First-principles data

We ran r²SCAN+U on Fe3 Na7 O10 (C2, no. 5) and found that its ΔE$_f$ is -1.59 eV per atom.
When Bi1 Rh1 Th1 (F-43m, no. 216) is calculated with DFT-PBE, the ΔE$_f$ is -0.85 eV per atom.
We ran r²SCAN+U on MnPa2O6 (P-3m1) and found that its ΔE$_f$ is -3.51 eV per atom.
When NaHgCl3 (I-4m2) is calculated with r²SCAN+rVV10, the ΔE$_f$ is -1.27 eV per atom.
We ran DFT-PBE on Nb3PdH3 (P4/mmm) and found that its ΔE$_f$ is -0.23 eV per atom.
When Cl4 Cr1 Na2 (P2$_1$/c, no. 14) is calculated with r²SCAN+rVV10, the ΔE$_f$ is -1.84 eV per atom.
When Co2 Pd1 Se12 Ta4 (C2/m, no. 12) is calculated with r²SCAN+rVV10, the ΔE$_f$ is -0.77 eV per atom.
We ran DFT (r2SCAN) on In1 Ir3 S6 (P2, no. 3) and found that its ΔE$_f$ is -0.49 eV per atom.
When Cr1 Cs1 F4 (C2/c, no. 15) is calculated with r²SCAN+U+rVV10, the ΔE$_f$ is -3.08 eV per atom.
When Sr3Fe2O5 (Immm) is calculated with HSE06+D3, the ΔE$_f$ is -2.46 eV per atom.
We ran r²SCAN+rVV10 on I5 K3 (P4/mmm, no. 123) and found that its ΔE$_f$ is -1.22 eV per atom.
When As1 P1 S4 (Cc, no. 9) is calculated with DFT (r2SCAN), the ΔE$_f$ is -0.20 eV per atom.
When Ca3 Mo2 O12 Ta2 (Pm, no. 6) is calculated with r²SCAN+U, the ΔE$_f$ is -2.97 eV per atom.
We ran r²SCAN+U on AlVMo2O6 (R32) and found that its ΔE$_f$ is -2.42 eV per atom.
When Ge1 Mn1 (P2$_1$3, no. 198) is calculated with DFT (r2SCAN), the ΔE$_f$ is -0.07 eV per atom.
When Cs2 F6 Zr1 (P6$_3$mc, no. 186) is calculated with DFT (r2SCAN), the ΔE$_f$ is -3.68 eV per atom.
We ran DFT (r2SCAN) on Yb2ScSi2 (P4/mbm) and found that its ΔE$_f$ is -0.69 eV per atom.
When Ca4 Fe2 O7 (C2/m, no. 12) is calculated with r²SCAN+U, the ΔE$_f$ is -2.65 eV per atom.
We ran r²SCAN+rVV10 on Cd1 Hg2 O3 (Cmcm, no. 63) and found that its ΔE$_f$ is -0.73 eV per atom.
When TlNiCoSe2 (I-4m2) is calculated with r²SCAN+rVV10, the ΔE$_f$ is -0.28 eV per atom.
We ran DFT (r2SCAN) on Lu1 O6 Pb2 Ta1 (C2/c, no. 15) and found that its ΔE$_f$ is -2.59 eV per atom.
When ScNbB3 (Cmcm) is calculated with DFT (r2SCAN), the ΔE$_f$ is -0.87 eV per atom.
We ran r²SCAN+rVV10 on Eu2SBr2 (P-3m1) and found that its ΔE$_f$ is -2.34 eV per atom.
When As2 Mn2 O1 Sr2 (Pccm, no. 49) is calculated with DFT (r2SCAN), the ΔE$_f$ is -1.45 eV per atom.
We ran r²SCAN+D4 on Po2 Sb2 Te1 (R-3m, no. 166) and found that its ΔE$_f$ is -0.08 eV per atom.
We ran DFT (r2SCAN) on Be3P2 (P42/nmc) and found that its ΔE$_f$ is -0.33 eV per atom.
We ran DFT (r2SCAN) on KRa2IO6 (C2/m) and found that its ΔE$_f$ is -1.90 eV per atom.
When Be3 Mg1 Ta2 (P6$_3$/mmc, no. 194) is calculated with DFT (r2SCAN), the ΔE$_f$ is 0.04 eV per atom.
We ran r²SCAN+rVV10 on DyB3O6 (C2) and found that its ΔE$_f$ is -2.97 eV per atom.
We ran PBE0 on Bi1 Cs1 F6 (R-3, no. 148) and found that its ΔE$_f$ is -2.29 eV per atom.
When Be1 C2 N4 Sr1 (I4/mcm, no. 140) is calculated with DFT (r2SCAN), the ΔE$_f$ is -0.76 eV per atom.
We ran r²SCAN+rVV10 on Nb2AsTe2 (R-3m) and found that its ΔE$_f$ is -0.53 eV per atom.